Calculated properties

crystal	symmetry	method	band center ε_3p − E_VBM of occupied Cl states [eV]
RbMg2In2Cl7	C2/m	r2SCAN+rVV10	-2.51